DFT results

| Formula | System | Functional | Remark | Result |
|---|---|---|---|---|
| free-standing HfO₂ slab (parent phase: antipolar orthorhombic Pbca, orientation: (001), cation layers: 6) | 10.0 × 5.2 × 5.0 Å cell setting, bare surfaces, 2 Hf replaced by Y in the 2nd cation layer and 1 O removed from the slab per 52 Å² cell | PBEsol on r2SCAN+rVV10 geometries | not checked against measurements; includes a lasting rearrangement of the host; includes a move of the O vacancy to the surface | solution energy relative to bixbyite Y₂O₃ and monoclinic HfO₂ -0.014 eV per Y; E_vac offset change vs. undoped film (dopant-side face − far face) -0.47 eV |
| isolated AlN(101̄0) slab of 6 cation planes built from the P6_3mc wurtzite phase | p(3×2), clean surfaces, 1 Y on Al sites per 92 Å², dopants in the central layers | r2SCAN+rVV10 | not checked against measurements | solution energy (taking up rock-salt YN and giving off wurtzite AlN) 2.171 eV per Y; magnitude of the dopant-induced change in the vacuum potential step across the slab 0.08 eV |
| a free-standing (010) film of 6 cation layers cut from polar orthorhombic (Pca21) ZrO2 | polar axis c, 2×1 cell, bare, doped with 2 Y for Zr and 1 O vacancy per 54 Å² cell, dopants in the middle layers | r2SCAN+rVV10 | not checked against measurements; the doped film is only metastable; includes a rearrangement of a face | solution energy relative to bixbyite Y₂O₃ and monoclinic ZrO₂ -0.190 eV per Y; magnitude of the dopant-induced change in the vacuum potential step across the slab 0.13 eV |
| 6-cation-layer rutile (P42/mnm) TiO₂(110) slab in vacuum | 2 Y_Ti and 1 V_O in a bare 2×1 cell of 38 Å², dopants in the first subsurface cation layer | LDA on r2SCAN+rVV10 geometries | not checked against measurements | solution energy (taking up bixbyite Y2O3 and giving off rutile TiO2) 0.588 eV per Y; E_vac offset change vs. undoped film (dopant-side face − far face) 0.28 eV |